Computed values

rSCAN gives a (010)-oriented surface of sodium sulfate-V (slab thickness = 7.3 Å) a calculated lowest direct band-gap energy E_dir of 4.991 eV.
GFN1-xTB (tight binding) gives Hf2TaSi9C12 [P31m] a density of states N(E) averaged over approximately EF ± 0.4 eV of 0.239 states/eV per atom and an enthalpy of mixing ΔH_mix from the P3m1 end members TaSi3C4 and HfSi3C4 of -120.7 meV/atom.